First-principles data

Lu6In2O (space group Fm-3m, cubic) (+1% (001) biaxial strain) was studied in DFT-r2SCAN, where its density of states within about 0.2 eV of the Fermi energy equals 0.900 states/eV per atom, its elastic strain energy equals 1.264 meV/atom and its mean biaxial stress (tension positive) equals 0.999 GPa.
C7H5NO5 (space group P-1, triclinic) (+0.75% (001) biaxial strain) was studied in rVV10, where its elastic strain energy equals 0.097 meV/atom and its mean biaxial stress (tension positive) equals 0.224 GPa.
Ti3CoPt2Si3 (space group P3m1, trigonal) (-2% (0001) biaxial strain) was studied in PET-OMAD-S (machine-learned potential), where its average volume per atom equals 15.8 Å³/atom.
Within DFT (LDA), AlBN2 (space group Pmm2, orthorhombic) (under 4 GPa pressure) is found to have a CBM effective mass of 0.64 m_0.
NbVF6 (space group I4/mmm) (+2% biaxial strain in the (110) plane) was studied in DFT-PBEsol, where its unit-cell edge length a equals 5.696 angstrom, its lattice parameter c equals 8.087 angstrom, its calculated density equals 3.264 g/cc, its ⟨dNN⟩ equals 2.000 angstrom, its smallest first-neighbour distance of niobium equals 1.986 angstrom and its first-shell Nb bond distance (max.) equals 2.021 angstrom.
Within r2SCAN+D3(BJ), C4H10Br2CuN10 (space group P-1, triclinic) (under 2 GPa pressure) (remark: without LO-TO splitting) is found to have a top zone-centre optical mode of 3458 1/cm.
Within PET-OMat-S (machine-learned potential), BaMg2Ni3 (space group P4/mmm) (remark: without LO-TO splitting) is found to have a top zone-centre optical mode of 304 1/cm.
Zr3Hf3GeSi2 (space group P-62m, hexagonal) was studied in LAK, where its calculated band gap equals 0.00 eV.
NbSbTe (space group P4/nmm, tetragonal) was studied in PBEsol+SOC, where its density of states within about 0.2 eV of the Fermi energy equals 1.056 states/eV per atom.
SrBi3Fe3TiO12 (space group R3, rhombohedral) was studied in PBEsol+DMFT, where its largest long-lived d-shell local moment in the paramagnetic state equals 4.690 μ_B and its largest instantaneous d-shell magnetic moment equals 4.720 μ_B.
Cd2Be4Se3Te3 (space group P3m1, trigonal) (ε_biax = +2.4% in the (0001) plane, all other strains zero) was studied in DFT-HSE06, where its calculated band gap equals 1.38 eV.
VWZn (space group P3m1) was studied in DFT-r2SCAN, where its density of states within about 0.2 eV of the Fermi energy equals 0.712 states/eV per atom and its average band velocity magnitude at EF equals 3.068 10⁵ m/s.